Computed values

formula; case; method; remark; result
free-standing (001) slab of polar orthorhombic (Pca21) ZrO2 with 4 cation layers; polar axis c, with 2 H2O taken up on each face per 27 Å² cell, faces named by its polarization as cut; one-shot HSE06 on r2SCAN+rVV10 orbitals and geometries; not checked against measurements; bulk energy difference ΔE, parent phase minus monoclinic (P21/c) phase 62.4 meV per cation
free-standing (011) slab of polar orthorhombic (Pca21) Hf0.5Zr0.5O2 with 8 cation layers; polar axis c, Hf and Zr in alternate planes, with 3 × (O replaced by 2 F) on each face per 37 Å² cell; r2SCAN+rVV10; not checked against measurements; "bulk energy difference ΔE, parent phase minus monoclinic (P21/c) phase 38.7 meV per cation; vacuum level difference between the polar faces (positive minus negative) -1.20 eV"
a free-standing (110) film of 12 cation layers cut from cubic (Fm-3m) HfO2; bare, held to its symmetry; r2SCAN+rVV10; not checked against measurements; bulk energy difference ΔE, parent phase minus monoclinic (P21/c) phase 203.1 meV per cation